Calculated properties

Si(111), with one F on each top Si atom, etch step (*Si)3Si• + SF4(g) → (*Si)3SiF + SF3(g) (the dangling bond taking F from SF4), 1.15 nm² cell
functional: rev-vdW-DF2//r2SCAN+rVV10
remark: r2SCAN+rVV10 missed its lab check on barriers; semilocal DFT tends to lower or remove radicals' barriers
barrier height measured from the adsorbed state: 0.04 eV
saddle-point energy relative to the separated reactants: -0.26 eV
reverse activation energy from the adsorbed products: 1.53 eV
highest overall barrier between any state and a later state, with the desorption step counted: 0.13 eV

α-quartz SiO2(0001) with a surface F density of 9.7 nm⁻², etch step (*O)2SiF2 + FNO(g) → (*O)SiF3 + *ONO (FNO breaking the Si-O back bond), 1.44 nm² surface cell
functional: HSE06-D3(BJ)//r2SCAN+rVV10
remark: r2SCAN+rVV10 missed its lab check on barriers; a lower path may exist
barrier height ΔE‡ above the adsorbed pre-reaction complex: 0.85 eV
saddle-point energy relative to the separated-reactant asymptote: 0.73 eV
reverse barrier: 0.33 eV
overall activation barrier ΔE‡ (largest uphill difference between any state and a subsequent one): 0.85 eV